optB88-vdW run on Li2CaZrAs4 in P4mm, +1.5% biaxial strain in the (110) plane finished: volume = 20 Å³ per atom
SevenNet-l3i5 (machine-learned potential) run on AgLi5S4 in C2/m finished: volume = 20 Å³ per atom
HSE06 run on MgHg2STe2 in I-4m2, under biaxial strain of +1% in the (110) plane finished: volume = 32 Å³ per atom
r2SCAN run on TiHf3C2S2 in P-3m1 finished: volume = 14 Å³ per atom